Calculated properties

compound, space group, system, functional, net magnetic moment μ [μ_B/atom]
KIrF6, R-3m, "(11-20) surface, 11.4 Å film", LDA, 0.2